{"compound": "monoclinic Cd4Hg6Se4Te5S", "space_group": "No. 6", "method": "sX-LDA", "calculated VBM–CBM gap [eV]": 0.00}
{"compound": "trigonal BaSbAsO6", "space_group": "No. 149", "system": "(11-20) surface, slab thickness = 7.7 Å", "method": "BEEF-vdW", "remark": "doubtful: it includes the strain energy of another functional's geometry", "surface energy σ [J/m²]": 0.86}
{"compound": "orthorhombic Ca2ZnGa4Al3", "space_group": "No. 21", "method": "r²SCAN+SOC", "DOS near E_F (about ±0.4 eV) [states/eV per atom]": 0.205}
{"compound": "trigonal Cd3Zn3S4Te2", "space_group": "No. 156", "system": "Ag substitutional on Zn (site 3 of 3), 1 out of 12", "method": "HSE06", "calculated gap between the highest occupied and lowest unoccupied levels [eV]": 0.000}